Q: What does SCAN give for Ga3As2Sb (P3m1)?
A: The cell volume per atom is 24.7 Å^3/atom.